First-principles data

Compound, Symmetry, Functional, Remark, Formation energy referenced to the P6̄m2 phases of ZrCr₆P₄ and ZrMo₆P₄ [meV/atom]
ZrCr3Mo3P4, P-6m2, r²SCAN, doubtful, -55.93